At the r2SCAN+rVV10 level, the reaction Ru(dmbd)(CO)3 → Ru(dmbd)(CO)3* (between the inhibitors; Ru(dmbd)(CO)3 = tricarbonyl(2,3-dimethylbutadiene)ruthenium) at a full inhibitor layer of ethanol (bound by EtOH → C2H5O* + ½ H2; 5.7 per nm²), less one molecule per cell, on bare Ru(0001) surface (1.57 nm² cell) (remark: not checked against measurements; other bonds change too; the inhibitors move aside, over an unknown barrier) shows a reaction energy to the adsorbed products, relative to the separated reactants of -2.19 eV.